DFT (PBEsol) gives the (100) surface of AlCa2F8 in C2/m, No. 12 (13.1 Å thick film) a density of states within about 0.2 eV of the Fermi level of 1.016 states/eV per atom.